Computed values

## monoclinic Ga1 Mg2 Pt2(001) surface [C2/c]
r2SCAN results
surface energy: 1.29 J/m2

## tetragonal In2 Mg1 Ti1(100) surface [P4/mmm]
PBEsol results
surface energy: 1.08 J/m2

## triclinic Nb6 O29 Sr14(11$\bar{3}$) surface [P1]
r²SCAN+rVV10 results
surface energy: 1.03 J/m2

## tetragonal Rb1 Sn2 Tl2(114) surface [I4/mmm]
r²SCAN+rVV10 results
surface energy: 0.52 J/m2